With DFT-r2SCAN, we obtain for Th2O2SeS (P4mm, #99) a calculated band gap of 1.40 eV.